First-principles data

Crystal & Space group & System & Theory & Theoretical bandgap [eV] & experiment \\
\hline
Ti$_3$Ag$_2$Al & P4/mmm & - & r2SCAN+rVV10 & 0.00 & - \\
MnCo$_2$Al$_2$Ga$_2$ & P4mm & - & LDA (VWN) & 0.00 & - \\
GaNi$_2$Al & Fm$\bar{3}$m & - & PBEsol+DMFT & 0.00 & - \\
monoclinic indium orthotantalate & - & -0.5% equibiaxial strain in (001) & HSE06 & 5.33 & - \\
xenon(IV) fluoride & I4/m & under +3% shear between [001] and [110] & rVV10 & 2.91 & - \\
SrHgSn2 & Cmcm & - & AM05 & 0.00 & - \\
Fe3Co4Pd & Pm & +1.5% biaxial strain in the (001) plane & LDA & 0.00 & - \\
IrRu$_7$ & Fm$\bar{3}$m & under +2.25% shear between [110] and [001] & TM & 0.00 & - \\
SrCaNi2Al6 & Amm2 & on the lattice of SrCaPt2Al6 & HSE06 & 0.00 & - \\
LuNbN$_2$ & P6$_3$/mmc & - & sX-LDA & 0.51 & - \\
C$_4$H$_{12}$I$_2$CuN$_{20}$ & P4nc & - & HISS & 3.44 & - \\
nickel trialuminide & Pmmm & -0.8% equibiaxial strain in (010) & r2SCAN & 0.00 & unstrained NiAl3 (Pnma): band gap = 0 eV (metallic, no gap) \\
PtNiAl2 & Fm-3m & - & HSE06 & 0.00 & - \\
Ru$_3$PtNi$_2$ & Pmma & - & rev-vdW-DF2+SOC & 0.00 & - \\
In$_4$Al$_2$P$_3$Sb$_2$As & R3 & - & GW (G0W0@r2SCAN) & 0.54 & - \\
Ni2Co3Ru5 & Amm2 & Amm2 order with 40% unlike pairs & PBEsol & 0.00 & - \\
CoPd$_2$PtSe$_6$ & R$\bar{3}$ & - & MGGAC & 0.00 & - \\
VNi$_2$Al & P4/mmm & +1% equibiaxial strain in (001) & MS-PBEl & 0.00 & unstrained VNi2Al (Heusler, Fm-3m): band gap = 0 eV (a metal, no gap) \\
Ba4Pd & Fdd2 & on the lattice of Ba4Ni & r2SCAN & 0.00 & - \\
PdFe2Te4 & C2/m & spins parallel & LDA (VWN) & 0.00 & - \\
strontium zirconium oxide & R3c & - & LDA & 3.67 & - \\
C6H3Cl3 & C2/c & at 1 GPa & HSEsol & 4.51 & - \\
NiPtAg$_4$Cu$_{10}$ & Pm & uniaxial [001] strain of -3% & HSE06 & 0.00 & - \\
TaNb$_3$As$_2$P$_2$ & Cm & - & HSEsol & 0.00 & - \\
Pd$_8$SbP$_2$ & C2/m & - & HSE06 & 0.00 & - \\
PbHgSSe & P3m1 & - & HSEsol & 1.06 & - \\
GeHfS2Te2 & P-3m1 & - & r2SCAN+rVV10 & 0.00 & - \\
C2H6Hg2O6Te2 & C2/c & at 6 GPa & DD-RSH-CAM & 3.55 & - \\
Zr$_4$P$_3$O & Cmmm & under +3.6% shear between [001] and [010] & HSE06 & 0.00 & - \\
In$_6$CN$_2$ & C2/m & - & HSE06 & 0.00 & - \\
CaYSeS & P4mm & - & HISS & 0.00 & - \\
LiScPdGe & P4/nmm & - & r2SCAN & 0.00 & - \\